DFT results

Compound & Symmetry & System & Theory & Result \\
\hline
monoclinic Li4CuFeCl8 & No. 12 & Zn_Li defect (site 2 of 2), 1 out of 8 & HSE06 & total magnetic moment per cell 9 μ_B; largest on-site spin moment 3.545 μ_B \\
orthorhombic ordered Hf0.4Ti0.6N & No. 71 & Se_N defect (next to 6 Ti), 20% Se substitution & r²SCAN & lattice parameter a 3.249 Å; unit-cell parameter b 4.350 Å; c-axis length 17.36 Å; mean dopant-site bond length (CN = 6) 2.691 Å; relative variation of the volume per atom 17.87 % \\